DFT (r2SCAN) gives ZrNiBi [No. 216] a phonon-limited resistivity at 300 K along the best direction in r2SCAN of 51.97 μΩ cm, a ratio of the highest to the lowest resistivity by direction in r2SCAN of 1, a phonon-limited resistivity at 77 K by Ziman's formula in r2SCAN of 10.26 μΩ cm, a rise of the phonon-limited resistivity with temperature at 300 K in r2SCAN of 0.35 % per K, a Drude lifetime of the electrons at 300 K in r2SCAN of 5.2 fs and a plasma energy in r2SCAN of 4.25 eV.